Task: estimate the r2SCAN result for a Zn atom (neighbours O at 1.84, 1.87 and 2.00 Å; nearest metal Zn at 2.93 Å) in low-density non-crystalline InGaZnO4 (mass density 4.75 g/cm³) (defect-free, quenched sample 8) (remark: not checked against measurements; a learned potential made the glass).
Answer: Zn 1s XPS binding energy shift (initial-state approximation) referenced to the mean of all Zn sites in the defect-free film 0.53 eV

Task: estimate the r2SCAN result for a Zn atom (bonded to 5 O; 3.70 Å from the defect) at an O vacancy holding one H (charge -1; as H on metal; the missing O was bonded to 1 In and 3 Zn; nearest metals Zn at 1.5 Å, Zn at 1.7 Å, Zn at 1.8 Å, Zn at 2.6 Å and Zn at 2.9 Å) in amorphous In-Zn oxide (In:Zn = 1:3) (remark: not checked against measurements; a learned potential made the glass; metals trap two of the electrons, and in HSE06 such forms are almost never as stable as charge +1; without the cell's charged background, about 0.2 eV higher per unit of positive charge; with the core hole its sign may differ).
Answer: Zn 1s XPS binding energy shift (initial-state approximation) referenced to the mean of all Zn sites in the defect-free film -0.26 eV and Zn 1s binding energy shift in the initial-state approximation, relative to the same atom without the defect 0.04 eV

Task: estimate the r2SCAN result for a Zn atom (bonded to 4 O; 3.36 Å from the defect) at an O vacancy (charge +2; the missing O was bonded to 4 Zn; nearest metals Zn at 2.0 Å, Zn at 2.1 Å, Zn at 2.2 Å, Zn at 2.8 Å and Zn at 3.3 Å) in amorphous 1:1:4 indium-gallium-zinc oxide (remark: not checked against measurements; a learned potential made the glass; without the cell's charged background, about 0.2 eV higher per unit of positive charge; with the core hole its sign may differ).
Answer: Zn 1s XPS binding energy shift (initial-state approximation) referenced to the mean of all Zn sites in the defect-free film 0.27 eV and Zn 1s binding energy shift in the initial-state approximation, relative to the same atom without the defect -0.13 eV

Q: What does r2SCAN give for a Zn atom (bonded to 5 O; 3.62 Å from the defect) at an O vacancy (charge 0; the missing O was bonded to 4 In; nearest metals In at 1.7 Å, In at 2.3 Å, In at 2.6 Å, In at 2.7 Å and Ga at 3.4 Å) in amorphous 10:1:1 indium-gallium-zinc oxide (remark: not checked against measurements; a learned potential made the glass; it may ionize in a larger cell; with the core hole its sign may differ)?
A: The Zn 1s XPS binding energy shift (initial-state approximation) referenced to the mean of all Zn sites in the defect-free film is -0.40 eV and the Zn 1s binding energy shift in the initial-state approximation, relative to the same atom without the defect is 0.09 eV.